Calculated properties

1. O-deficient site (V_O) with added N close to the a-Al2O3/a-InGaZnO4 interface, 6.6 Å into the amorphous InGaZnO4 from interface 2: HSE (remark: one site in one model; shallow levels aren't counted; the defect moves or rebonds away from this site; includes a wider rearrangement of the stack; a more oxidized form may be more stable) stable charge with the Fermi level at the VBM of amorphous InGaZnO4 5 e, stable charge with the Fermi level at the CBM of amorphous InGaZnO4 -1 e